{"formula": "Sb2SeSI2", "sg": "Pmn21", "xc": "r2SCAN", "remark": "doubtful", "mean electron mass [m_e]": 0.48}
{"formula": "CaMgMn3O8 (calcium magnesium manganese oxide)", "sg": "Cm", "xc": "revPBE", "remark": "doubtful", "mean electron mass [m_e]": 2.21}
{"formula": "W3MoSe4Te3S", "sg": "Pm", "xc": "r2SCAN+rVV10", "remark": "doubtful", "mean electron mass [m_e]": 0.45}
{"formula": "Ti3Pt3Ge2Si", "sg": "I-4m2", "xc": "PBE", "remark": "doubtful", "mean electron mass [m_e]": 0.55}
{"formula": "MoSeTe", "sg": "P6_3mc", "xc": "LDA", "mean electron mass [m_e]": 0.47}
{"formula": "Cs4CdPb3Br12 (cesium cadmium lead bromide)", "sg": "Im-3m", "xc": "r2SCAN", "mean electron mass [m_e]": 0.30}
{"formula": "Ba2CaPbZr4O12", "sg": "I4/mmm", "xc": "PBE", "mean electron mass [m_e]": 0.52}
{"formula": "GaAlSbAs", "sg": "Cm", "xc": "r2SCAN", "mean electron mass [m_e]": 0.15}
{"formula": "Ga3BAs4", "sg": "P-43m", "xc": "PBE", "mean electron mass [m_e]": 0.23}
{"formula": "LiBiHf2O6 (lithium bismuth hafnium oxide)", "sg": "R3", "xc": "PBE", "mean electron mass [m_e]": 0.61}
{"formula": "SnGeSi4", "sg": "P-1", "xc": "PBEsol", "remark": "doubtful", "mean electron mass [m_e]": 0.26}
{"formula": "Na2Li4CdCl8 (sodium lithium cadmium chloride)", "sg": "I4/mmm", "xc": "r2SCAN", "mean electron mass [m_e]": 0.52}
{"formula": "Cs7KF8", "sg": "Fm-3m", "xc": "PBEsol", "mean electron mass [m_e]": 0.41}
{"formula": "Hf2GeSiO8", "sg": "I-4", "xc": "PBEsol", "mean electron mass [m_e]": 1.21}
{"formula": "MgSn3O4", "sg": "I4mm", "case": "sheet, 1 layer", "xc": "LDA", "mean electron mass [m_e]": 1.24}
{"formula": "Na3LiH4 (sodium lithium hydride)", "sg": "Pm-3m", "xc": "PW91", "mean electron mass [m_e]": 0.64}
{"formula": "HfTiSiGeO8", "sg": "I-4m2", "xc": "WC", "remark": "doubtful", "mean electron mass [m_e]": 4.63}
{"formula": "BaSrTiSnO6", "sg": "Pmm2", "xc": "LDA", "remark": "doubtful", "mean electron mass [m_e]": 0.67}
{"formula": "Mo2S3Se", "case": "sheet", "xc": "LDA", "mean electron mass [m_e]": 0.45}
{"formula": "CuMgZnGaS4", "sg": "I-4", "xc": "PBE", "mean electron mass [m_e]": 0.19}
{"formula": "ScIn2GaO6", "sg": "R3", "xc": "PBE", "mean electron mass [m_e]": 0.27}
{"formula": "Si3As3N", "sg": "P63/m", "xc": "PBE+D3", "remark": "doubtful: the gap is so narrow that the bands may be inverted", "mean electron mass [m_e]": 0.28}
{"formula": "In2TeSe", "sg": "Cm", "case": "2D form, number of layers: 1", "xc": "PBEsol+D3", "mean electron mass [m_e]": 0.17}
{"formula": "W2SSe3", "sg": "P2/m", "case": "2D form, 2 monolayers", "xc": "PBE+D3(BJ)", "remark": "doubtful", "mean electron mass [m_e]": 0.55}